Computed values

ZrNiCuSi$_2$ (I-4m2, no. 119) (ε_[100] = -1.2%, uniaxial) was studied in PBEsol, where its lowest optical phonon at the zone centre (negative if imaginary) equals 167.5 cm⁻¹.
Ta$_2$O$_5$ (Cmmm, no. 65) (at 9 GPa) was studied in SevenNet-0 (machine-learned potential), where its lowest optical phonon at the zone centre (negative if imaginary) equals 24.32 cm⁻¹.
Within r²SCAN+D3(BJ), MgZn2S3 (P-4m2) is found to have a formation energy of -1.25 eV/atom.
MgZn5GeO8 (Immm) was studied in r²SCAN+D3(BJ)-ATM, where its mean electron effective mass equals 0.27 m_e.
Cd$_2$HgZn$_3$S$_6$ (P3m1, no. 156) ((10-10) plane strained biaxially by -1%) was studied in Stillinger-Weber (force field), where its volume equals 21.9 Å³/atom.
AgCd$_2$AlTe$_4$ (I-42m, no. 121) was studied in r²SCAN+D3(BJ)-ATM, where its mean electron effective mass equals 0.12 m_e.
Within PBEsol, Mg$_2$BN$_2$I (C2/c, no. 15) is found to have a formation energy of -1.05 eV/atom.
Cs4Au2HCl (P2/m) was studied in HISS (remark: doubtful), where its mean electron effective mass equals 0.54 m_e.
CdZn$_2$S$_3$ (Cc, no. 9) was studied in HSE12, where its volume equals 21.6 Å³/atom.
MgAgInGa (Cm) was studied in LDA, where its volume equals 20.2 Å³/atom.
Within r2SCAN, LiZrIrSn (F-43m, no. 216) is found to have a calculated band gap of 1.79 eV.
Within HSE06, ordered IrPTe$_{0.75}$S$_{0.25}$ (R3, no. 146) ((0001) plane strained biaxially by -1.5%) is found to have a volume of 17.2 Å³/atom.
Within PET-OMat-S+D3(BJ) (machine-learned potential), Ti$_3$SnO$_8$ (C222, no. 21) is found to have a volume of 12.2 Å³/atom.
Within SOGGA11, BaSe$_2$ (I4/mcm, no. 140) (at the lattice parameters of CaSe$_2$) is found to have a calculated band gap of 0.51 eV.
Rh$_3$Zn$_2$In (P4/mmm, no. 123) was studied in r2SCAN, where its formation energy equals -0.47 eV/atom.
Within mBEEF, ordered Na$_{0.5}$Li$_{0.5}$GaTe$_2$ (I-4, no. 82) is found to have a volume of 32.8 Å³/atom.
Within r2SCAN, Ga$_2$PBi (I-42d, no. 122) is found to have a formation energy of -0.22 eV/atom.
Within PBEsol, BePbSb2 (I-42d) (+2% biaxial strain in the (100) plane, other dimensions held) is found to have a density of states within about 0.2 eV of the Fermi level of 0.155 states/eV per atom, an energy relative to the unstrained cell of 7.098 meV/atom and a mean in-plane stress, positive in tension of 1.918 GPa.
AlNb$_2$W$_3$ (P2/m, no. 10) was studied in HSEsol, where its calculated band gap equals 0.00 eV.
Within PBEsol, Rb2AgBr3Cl (Amm2) is found to have a formation energy of -1.27 eV/atom.
Within PET-OMAD-S (machine-learned potential), ordered Ge$_{0.25}$Si$_{0.75}$ (Fmm2, no. 42) is found to have a bulk modulus of 76 GPa.
Within LDA, CsLuS$_2$O$_8$ (P-3m1, no. 164) is found to have a calculated band gap of 5.47 eV.
In the lab, unstrained MgSe (halite type, Fm-3m) shows a refractive index of 2.48 (at 589 nm). rock-salt MgSe (Fm-3m, no. 225) ((001) plane strained biaxially by -1%) was studied in G0W0+BSE, where its refractive index at 589 nm with excitons equals 2.753.
Measurements on unstrained CdS (P63mc) find a band gap of 2.42 eV (bulk). Within HSE06, wurtzite CdS (P6$_3$mc, no. 186) (ε_[11-20] = -2%, uniaxial) is found to have a calculated band gap of 1.93 eV.
Within r2SCAN, zinc-blende BeS ((001) plane strained biaxially by -3%) is found to have a calculated smallest direct gap of 6.093 eV.
ZrSnS$_3$Se (P3m1, no. 156) was studied in HISS, where its calculated band gap equals 1.68 eV.
Pd$_5$AgSe (P4/mmm, no. 123) was studied in HSE06, where its shear modulus (Hill average) equals 42.54 GPa, its Young's modulus (Hill average) equals 116.0 GPa, its elastic constant C11 equals 185.1 GPa, its elastic constant C12 equals 134.2 GPa, its elastic constant C13 equals 109.1 GPa and its elastic constant C33 equals 196.8 GPa.
Ca$_2$TeH$_2$ (I4/mmm, no. 139) was studied in PET-MAD-S 1.6 (machine-learned potential), where its formation energy equals -1.15 eV/atom.
SrHfP$_2$O$_8$ (P-3m1, no. 164) was studied in PET-OMat-S (machine-learned potential), where its elastic constant C44 equals 44.82 GPa, its Poisson's ratio (Hill average) equals 0.261, its longitudinal speed of sound in a polycrystal equals 5.323 km/s, its transverse speed of sound in a polycrystal equals 3.027 km/s and its elastic Debye temperature equals 411.9 K.
Within HSE06, Ti2MoZn3 (P4/mmm) is found to have a density of states within about 0.2 eV of the Fermi level of 0.536 states/eV per atom.
Within PBEsol, Ti$_4$RhPd (P4/mmm, no. 123) is found to have a phonon-limited resistivity at 300 K of 22.9 μΩ cm.
WMo$_2$Se$_2$Te$_4$ (P-6m2, no. 187) ((0001) plane strained biaxially by -1.5%) was studied in LDA, where its calculated smallest direct gap equals 0.991 eV.